Calculated properties

Compound & Space group & System & Theory & Remark & Substitution energy [eV] \\
\hline
In$_3$Al$_3$PAs$_5$ & Pm, #6 & S-on-As substitution ($\mathrm{S_{As}}$) (site 3 of 5), substitution level 1/10 & HSE06 & doubtful: it includes the strain energy of another functional's geometry & 0.47 \\